Simulation summary

compound	functional	remark	result
Ru(EtCp)2 adsorbed on Ru(10-11)	r2SCAN+rVV10//rev-vdW-DF2	the same calculation in rev-vdW-DF2 missed its lab check	adsorption energy (negative if bound) -2.07 eV; formation energy (against Ru(s), CH4(g) and H2(g)) 13.78 eV
CHOH(ads) → COH(ads) + H(ads) on Si-terminated Mo3Si(110)	optB88-vdW//rev-vdW-DF2	the same calculation in rev-vdW-DF2 missed its lab check	activation barrier from the adsorbed reactant 0.83 eV